## ZrRu₂N₃ [No. 71]
PBEsol results
density of states within about 0.2 eV of the Fermi level: 0.728 states/eV per atom

## HfZr₂WC₄ [No. 8], uniaxial [001] strain of -0.5%
PBEsol results
density of states within about 0.2 eV of the Fermi level: 0.295 states/eV per atom
energy relative to the unstrained cell: 0.468 meV/atom
uniaxial stress, positive in tension: -2.289 GPa

## PdAs₂ [No. 139], biaxially strained by -1.2% in the (001) plane
PBEsol results
density of states within about 0.2 eV of the Fermi level: 0.415 states/eV per atom
mean Fermi velocity: 7.779 10⁵ m/s

## La₂Ag₄TlCd [No. 123]
r2SCAN results
density of states within about 0.2 eV of the Fermi level: 0.655 states/eV per atom

## BiTaS₂Se₂ [No. 156], at 1.5 GPa
PBE+D3(BJ) results
density of states within about 0.2 eV of the Fermi level: 0.693 states/eV per atom

## MgLa₂BiO₆ [No. 148], at 8 GPa
PBEsol results
density of states within about 0.2 eV of the Fermi level: 0.435 states/eV per atom

## YMnBi₂ [No. 139]
PBE results
density of states within about 0.2 eV of the Fermi level: 0.516 states/eV per atom
spin polarisation near the Fermi level: -42.18 %
largest spin moment on one atom: 3.821 μB

## Hg₂AsBr [No. 156], at the lattice parameters of Cd₂AsBr
PBEsol results
density of states within about 0.2 eV of the Fermi level: 0.139 states/eV per atom

## fluorite-type CoSi2 [Fm-3m]
r2SCAN results
density of states within about 0.2 eV of the Fermi level: 0.322 states/eV per atom
mean Fermi velocity: 7.852 10⁵ m/s

## CoPtNi [P3m1]
r2SCAN results
density of states within about 0.2 eV of the Fermi level: 0.964 states/eV per atom
mean Fermi velocity: 3.835 10⁵ m/s
spin polarisation near the Fermi level: -68.37 %
largest spin moment on one atom: 2.001 μB

## VHfSiN [No. 160]
PBEsol results
density of states within about 0.2 eV of the Fermi level: 0.639 states/eV per atom
mean Fermi velocity: 3.310 10⁵ m/s

## Zr₂TiS₆ [No. 164]
r2SCAN results
density of states within about 0.2 eV of the Fermi level: 0.264 states/eV per atom